manganese substituting for Sc at the Σ3 (112)[1-10] symmetric tilt grain boundary in L1₂ Al3Sc, solute coverage of 0.61 nm⁻² by PBEsol + Landauer transport (remark: the same calculation in r2SCAN missed its lab check on pure metals' clean boundaries; what a magnetic solute adds depends strongly on the functional; may not be converged) => specific resistance of the spin-up channel 3.81 fΩ m², spin-down areal resistance 3.54 fΩ m²